Calculated properties

Co7As4 [Amm2] by DFT-r2SCAN -> calculated band gap Eg 0.0 eV
tetragonal NaAm₅Se₈ [I4̄] by r2SCAN+rVV10 -> mean atoms-in-molecules (AIM) basin volume for Na 9.1 Å3, mean atoms-in-molecules (AIM) basin volume for Am 20.4 Å3, mean atoms-in-molecules (AIM) basin volume for Se 28.6 Å3
NaPtAlO4 [Imma] by DFT-r2SCAN -> volume per atom 11 A^3/atom
hexagonal Y₃PtZn₃Ge₂ [P6̄2m] by DFT-r2SCAN (remark: metallic, and in good metals electrons carry most of the heat) -> Pugh's ductility index (B/G) 1.84, longitudinal acoustic velocity 4.60 km/s, shear wave velocity 2.58 km/s, average sound velocity 2.87 km/s, T_Debye 317 K, κ_min 0.75 W/(m K)
tetragonal Ru₂InGe [P4/mmm] by DFT-r2SCAN -> calculated band gap Eg 0.0 eV
cubic Hf₆Ni₁₆Si₇ [Fm3̄m] by DFT-r2SCAN -> real part of the relative permittivity at 633 nm 5.0, imaginary part of the relative permittivity at 633 nm 25
monoclinic Tl₂PbPuS₄ [P2/m] by r2SCAN+rVV10 -> largest magnetic moment from the spin density integrated over an atomic sphere 4.12 μB
tetragonal HoCu₂Si₂ [I4/mmm] by DFT-r2SCAN -> average net Bader charge per Ho atom 1.62 e, average net Bader charge per Cu atom -0.32 e, average net Bader charge per Si atom -0.49 e